27R-SiC / DFT (r2SCAN) / net magnetic moment: 0.00 μB/atom
ordered Zr<sub>0.75</sub>Ti<sub>0.25</sub>O<sub>2</sub> in #42 / r²SCAN+rVV10 / net magnetic moment: 0.00 μB/atom
Zn<sub>5</sub>AuPt<sub>6</sub> in #71 / DFT (r2SCAN) / net magnetic moment: 0.00 μB/atom
Sc8RuAg2 in C2/m / DFT (r2SCAN) / net magnetic moment: 0.00 μB/atom